Simulation summary

Q: What does r²SCAN give for Ca<sub>2</sub>Al<sub>3</sub> (No. 71)?
A: The volume is 24.5 Å³/atom.